Compound; Space group; System; Method; Remark; Result
amorphous InGaZnO4 with an amorphous Al2O3 overlayer; -; "O atom (bonded to 1 Al at 1.79 Å, 1 Ga at 1.80 Å and 1 In at 2.23 Å; 2.4 Å from the defect's centre; 0.4 Å into the amorphous InGaZnO4 from the interface) at an O vacancy (charge +2; 0.2 Å into the amorphous InGaZnO4 from the interface) in a stack"; PBEsol ΔSCF on HSE06 geometries; "atoms' shifts narrowly missed their lab check; one small model of the interface; includes a wider rearrangement of the stack; not converged with the cell's size"; "ΔBE (O 1s, same atom, with defect minus without) 0.78 eV; initial-state contribution to the O 1s core-level shift relative to the same atom without the defect 0.60 eV"
Al substituting for Ru at the Σ3 (112)[1-10] symmetric tilt grain boundary in CsCl-type RuAl; -; substituting on the most compressed Ru site, one antisite atom per 0.87 nm²; r²SCAN; "not checked against measurements; the host has moments that may be an artifact"; E_seg vs. substitutional solute in bulk RuAl (E_seg < 0: segregation favored) 0.43 eV
α-cristobalite SiO2(101) with 4.9 OCH3 per nm²; -; "band of the Si-O stretch of O bonded to C and Si (mixed with the O-C stretch of CH3 bonded to O; motion of the slab's own bonds; 8 modes per cell), 1.6 nm² cell"; rev-vdW-DF2; "not checked against measurements; less sure, as it couples to atoms that were held"; integrated IR absorption intensity per cell, polarised along the surface normal 170 km/mol
polar orthorhombic (Pca21) Hf0.5Zr0.5O2 with La on 6.25% of the cation sites and H on 3.12% of the anion sites; -; stress-free, one quasi-random Hf15Zr15La2O62H2 cell, lowest unconstrained path found for polarization reversal in 32 formula units; GGA-PBEsol; not checked against measurements; polarization switching barrier 40.1 meV per formula unit
clean monoclinic HfO2(001); -; ordered monolayer of the phosphonic acid C6H2F5O3P (R-PO(OH)2 → RPO3H* + H*, R = pentafluorophenyl, H* on a surface anion), 2.53 molecules per nm², 2 per cell; rev-vdW-DF2; "this kind of calculation missed its lab check; such changes were mostly too negative; the surface may rebuild to a lower form; protons moved, so the layer isn't quite the equation's product; includes a rearrangement of the surface"; coating-induced work function change Δφ from the vacuum level shift under flat-band conditions -1.04 eV
dissociation of adsorbed SiF4 into adsorbed SiF3 and F on the Co/Si-terminated CoSi2(110) surface; -; -; harmonic transition-state theory on rev-vdW-DF2; this method missed its lab check on barriers; "log10(k1/s⁻¹), forward step, T = 200 °C 2.6; log10(k1/s⁻¹), forward step, T = 300 °C 4.2; log10(k1/s⁻¹), forward step, T = 400 °C 5.3; log10 of the backward rate constant in site⁻¹ s⁻¹ at 300 °C and unit coverages 0.8; log₁₀ of the surface reaction probability per collision from the gas phase at 300 °C -9.0"
hydroxylated bixbyite In2O3(111), with 3.4 bridging OH per nm²; -; "reaction O-InMe2* + OH → O-InMe(OH)* + Me (ligand's substitution by a radical; following O-H* + InMe3 → O-InMe2* + CH4; the grafted In is bonded to one O and one OH of the surface), 1.78 nm² cell"; transition-state theory on rev-vdW-DF2//r2SCAN+rVV10; "not checked against measurements; a barrierless path may exist; a lower path may exist; the surface has already gained unpaired spins"; "log10[k(100 °C)/s⁻¹], starting from the adsorbed state 11.8; log10[k(200 °C)/s⁻¹], starting from the adsorbed state 12.0; log10[k(300 °C)/s⁻¹], starting from the adsorbed state 12.2; log10[k(400 °C)/s⁻¹], starting from the adsorbed state 12.2"
3C-SiC; F-43m; Fe(Si) defect, 3C polytype, charge +1, spin 1/2, about D2d symmetry, nucleus: Si with 4 C at 1.88 to 1.89 Å, 5.34 Å from the atom with the most spin, mean of 4 alike; r2SCAN on HSE06 geometries; "the ground state is unsure; may be spin-contaminated"; net unpaired spin inside the atomic Voronoi polyhedron 0.000 electrons